Calculated properties

HfZrAg (P4/nmm) was studied in N12, where its volume equals 20.5 Å³/atom.

KZnCoH6 (P312) was studied in PET-OMat-S (machine-learned potential), where its volume equals 10.9 Å³/atom.